Formula	System	Method	Effective number of nearest neighbors of La	Average bond length lav of La [Å]	Effective number of nearest neighbors of Hf	Average bond length lav of Hf [Å]	Effective number of nearest neighbors of O	Average bond length lav of O [Å]
polar orthorhombic (Pca21) HfO₂ with La on 6.25% of the cation sites and compensating vacancies on 1.56% of the O sites	film orientation (111), +3% biaxial strain, Hf₃₀La₂O₆₃ simulation cell, one quasi-random structure	r2SCAN+rVV10	6.6	2.413	6.4	2.135	3.2	2.143